Simulation summary

Within HSE06 (relaxed in HSE06), low-density amorphous InGaZnO4 (mass density 4.75 g/cm³) containing an H_i defect (mean over samples) (remark: a learned potential made the glass; not checked against measurements; the RPA puts such levels lower in energy) is found to have a (+1/-1) transition level below the conduction band minimum (most stable site for each charge state, hydride only for charge -1) of -0.52 eV and a +1/-1 transition level depth below the conduction band edge, from the global-minimum site of each charge state of -0.20 eV.
Within HSE06 (relaxed in HSE06), interstitial H in amorphous In-Zn oxide (In:Zn = 1:2) (156-atom sample no. 4) (remark: a learned potential made the glass; not checked against measurements; the RPA puts such levels lower in energy) is found to have a (+1/-1) transition level below the conduction band minimum (most stable site for each charge state, hydride only for charge -1) of -1.09 eV and a +1/-1 transition level depth below the conduction band edge, from the global-minimum site of each charge state of -0.77 eV.
an intact O2 molecule in the interstitial space of amorphous In–Ga–Zn oxide (In/Ga/Zn = 3/2/1) (void-edge site that at charge 0 holds triplet O2 bound end-on to In, O–In = 2.63 Å, distal O not bonded to a metal) was studied in DFT (r2SCAN) (remark: a learned potential made the glass; not checked against measurements, and a related check on crystals missed; one site in one model), where its (0/2−) transition level below the conduction band equals 0.32 eV, its (0/−) acceptor level below the conduction band equals 0.66 eV and its (−/2−) double acceptor level below the conduction band equals -0.02 eV.
a self-trapped hole center in the peroxide configuration (q = +2) in amorphous In-Ga-Zn oxide (3:1:2 cation ratio) (on atoms within a few Å of an O site at the top of the valence band, originally bonded to Zn at 1.97 Å, Zn at 1.99 Å, In at 2.09 Å, Zn at 2.17 Å) was studied in DD-PBE0 (remark: a learned potential made the glass; not checked against measurements, and a related check on crystals missed; one site in one model), where its (2+/0) transition level below the conduction band equals 1.86 eV and its (2+/0) transition level above the valence band equals 1.24 eV.